Simulation summary

## La₃Cu₂Ag₂ (C2/m)
r2SCAN results
distance between nearest copper atoms: 2.47 Å
shortest Cu–Ag distance: 2.77 Å
shortest La–Cu distance: 3.02 Å

## MgPd₇Sb₂ (I4/mmm)
r2SCAN results
incompressibility: 136 GPa

## stannite-type Ag₂FeSnS₄
r2SCAN results
effective mass of holes in the a–b plane: 2.4 m_e
effective hole mass along the crystallographic c axis: 15 m_e

## Tl₃Co₂Br₈ (P1̄)
r2SCAN+U+rVV10 results
formation enthalpy: -0.7 eV atom⁻¹